DFT results

When the reaction Si-H* + Mo(PhEt)2 → Si-Mo(PhEt)(PhEt·H)* (Mo(PhEt)2 = bis(ethylbenzene)molybdenum) on α-cristobalite SiO2(101) with 4.9 Si-H per nm² (1.63 nm² cell, gas at 10 Pa) is calculated with transition-state theory on HSE06-D3(BJ)//r2SCAN+rVV10 (remark: r2SCAN+rVV10 missed its lab check on sticking probabilities; a lower path may exist; the saddle may be that of another motion; with estimated vibrations), the Arrhenius E$_{a}$ of the reaction from the adsorbed state at 250 °C is 1.90 eV, the common logarithm of the forward reaction rate coefficient (per second, from the adsorbed state) at 250 °C is -4.4 and the log10(forward TOF / s⁻¹) at 250 °C, without the back reaction is -12.1. When the reaction O-H* + MoCl5 → O-MoCl4* + HCl at a full inhibitor layer of acetylacetone (enol) (bound by Hacac + OH* → C5H7O2* + H2O; 3.3 per nm²) on amorphous HfO$_{2}$ surface with an OH density of 6.7 nm⁻² (1.19 nm² supercell) is calculated with optB88-vdW//r2SCAN+rVV10 (remark: not checked against measurements; an electron may have moved between the precursor and the surface; from a constrained structure, not a true saddle; one patch of a glass that a learned potential made; the adsorbed precursor is ionized, so this holds only at about one per cell), the transition-state energy relative to the adsorbed state is 1.18 eV. When the reaction Ru(chd)(CO)2* + H2 → RuH(CO)2(chd·H)* (and then RuC8H10O2 leaves to the gas) on TiN(111), with a full layer of O in the places of the next N, and H on one O in three, carrying the product of Ru(chd)(CO)3 → Ru(chd)(CO)2* + CO (supercell area 0.93 nm², p$_{gas}$ = 10 Pa) is calculated with transition-state theory on rev-vdW-DF2//r2SCAN+rVV10 (remark: not checked against measurements; a higher saddle may lie on the way; an unconfirmed saddle; from a constrained structure, not a true saddle), the common logarithm of the forward reaction rate coefficient (per second, from the adsorbed state) at 250 °C is 6.9. We ran r2SCAN+rVV10 on the reaction Ru(tmm)(CO)3 → Ru(CO)3* + tmm* (Ru(tmm)(CO)3 = tricarbonyl(trimethylenemethane)ruthenium) at a full inhibitor layer of butanoic acid (bound by nPrCOOH → C4H7O2* + ½ H2; 6.1 per nm²), less one molecule per cell, on Cu (111), bare (1.48 nm² supercell) (remark: an unconfirmed saddle; the inhibitors move aside, over an unknown barrier) and found that its shortest reacting Ru–C distance at the TS (of 4) is 3.41 Å, its reacting Ru-C distance at the transition state, longest of 4 is 4.65 Å and its reacting C–Cu bond distance at the saddle point is 3.01 Å. We ran transition-state theory on r2SCAN+rVV10 on the reaction [C6H5N]* + Hf(NMe2)4 → NMe2* + [C6H5N]Hf(NMe2)3 (Hf(NMe2)4 = tetrakis(dimethylamido)hafnium) at a full inhibitor layer of aniline (bound by aniline → C6H6N* + ½ H2; 4.0 per nm²), less one molecule per cell, on O-precovered Ru(0001) (θ = 0.25 ML, hcp hollows, 2×2 structure) (supercell area 1.76 nm², p$_{gas}$ = 10 Pa) (remark: not checked against measurements; the top may be a constrained point on the way into the layer; what leaves is a radical; with estimated vibrations) and found that its log₁₀ of the net reaction rate per surface site (s⁻¹) at 150 °C, side reactions ignored is -19.3, its log₁₀ of the net reaction rate per surface site (s⁻¹) at 250 °C, side reactions ignored is -16.6 and its log₁₀ of the net reaction rate per surface site (s⁻¹) at 350 °C, side reactions ignored is -14.8. We ran r2SCAN+rVV10 on MoO2Cl2 adsorbed on a full inhibitor layer of butanethiol (bound by BuSH → C4H9S* + ½ H2; 6.1 per nm²) on W (110), bare (1.48 nm² supercell) (remark: not checked against measurements; it binds more strongly between the inhibitors; the adsorbed precursor is ionized, so this holds only at about one per cell) and found that its non-dissociative adsorption energy (negative if bound) is -0.74 eV.